1. Si5Ge3 in P-43m, at 2 GPa: r2SCAN directionally averaged hole effective mass (harmonic mean) 0.181 m_e
2. tungsten molybdenum nitride (WMo₃N₄) in P6₃mc, at p = 5 GPa: PBEsol unit-cell parameter a 5.644 Å, unit-cell edge length c 5.638 Å, mass per unit volume 11.27 g cm⁻³, nearest-neighbor distance averaged over all atoms 2.129 Å
3. WFeBa₂O₆ double perovskite in Fm3̄m, +1% (001) biaxial strain: PBE net spin moment 0.40 μ_B/atom
4. murdochite-type MnNi₆O₈ in Fm3̄m, under uniaxial strain of -1% in the [110] direction: MACE-MPA-0 (machine-learned potential) (remark: not the ground state) energy relative to the unstrained structure 0.765 meV per atom, uniaxial stress (+ tensile, − compressive) -2.407 GPa